{"formula": "triclinic barium copper cobalt fluoride BaCuCo2F8", "sg": "P-1", "xc": "r²SCAN+U", "quadrupole coupling size (Cu) [MHz]": 117, "highest NQR line (Cu) [MHz]": 60.5, "field gradient Vzz (Co) [×10²¹ V/m²]": 6.58, "field gradient's asymmetry (Co)": 0.82, "quadrupole coupling size (Co) [MHz]": 66.8, "highest NQR line (Co) [MHz]": 13.3}
{"formula": "monoclinic cobalt palladium selenide Co2PdSe4", "sg": "C2/m", "xc": "DFT-r2SCAN", "reflectance (450 nm) [%]": 46, "reflectance (550 nm) [%]": 51, "reflectance (633 nm) [%]": 54, "reflectance (650 nm) [%]": 55}
{"formula": "trigonal intermetallic Mg7Ag2", "sg": "P-3m1", "xc": "DFT-r2SCAN", "permittivity at 633 nm (ε1)": -30, "permittivity at 633 nm (ε2)": 18}
{"formula": "tetragonal intermetallic Ba3Ir2Zn7", "sg": "I4/mmm", "xc": "DFT-r2SCAN", "interband ε2 (3 eV)": 8.3, "interband ε2 (5 eV)": 6.2}
{"formula": "orthorhombic nickel boride Ni3B", "sg": "Pnma", "xc": "DFT-r2SCAN", "interband ε2 (0.5 eV)": 105, "interband ε2 (0.75 eV)": 75, "interband ε2 (1 eV)": 51, "interband ε2 (1.25 eV)": 35, "interband ε2 (1.5 eV)": 26, "interband ε2 (2 eV)": 19}
{"formula": "PbNi(SeO3)2", "sg": "Cmc21", "xc": "r²SCAN+U", "elastic constant (C44) [GPa]": 14.0, "elastic constant (C55) [GPa]": 20.6, "elastic constant (C66) [GPa]": 42.1}
{"formula": "KTmMnTe3", "sg": "Cmcm", "xc": "r²SCAN+rVV10", "formation energy [eV/atom]": -1.27}
{"formula": "rhombohedral palladium platinum aluminum germanide Pd3PtAl3Ge", "sg": "R3", "xc": "DFT-r2SCAN", "shear modulus [GPa]": 69.5, "Young's modulus [GPa]": 184, "Poisson ratio": 0.32, "density [g/cm³]": 9.50, "hydrostatic bulk modulus [GPa]": 172, "universal anisotropy index": 0.05}
{"formula": "Sc6InS4", "sg": "Cmcm", "xc": "DFT-r2SCAN", "mean Bader charge (Sc) [e]": 1.45, "mean Bader charge (In) [e]": -1.99, "mean Bader charge (S) [e]": -1.67}
{"formula": "monoclinic ordered Ba1.5Sr0.5PaN3", "sg": "C2/m", "xc": "DFT-r2SCAN", "electron mass (along b) [m_e]": 0.33, "electron mass (at 3° from c) [m_e]": 0.40, "electron mass (at 3° from the normal to the bc plane) [m_e]": 1.5}
{"formula": "Rb4PbU3O12", "sg": "Im-3m", "xc": "DFT-r2SCAN", "electron density of states mass [m_e]": 22, "effective density of conduction states at 300 K [per cm³]": 2.6e+21, "distance to the next conduction band [eV]": 0.00, "hole mass [m_e]": 4.4, "hole density of states mass [m_e]": 6.9, "effective density of valence states at 300 K [per cm³]": 4.5e+20}
{"formula": "rhombohedral intermetallic Y2Rh3Pt", "sg": "R-3m", "xc": "DFT-r2SCAN", "resistivity times mean free path along worst axis [×10⁻¹⁶ Ω m²]": 15.5}